DFT results

Task: estimate the r2SCAN meta-GGA result for V4GaGeC2 (P-6m2).
Answer: average DOS within approximately ±0.2 eV of the Fermi level 0.501 states/eV per atom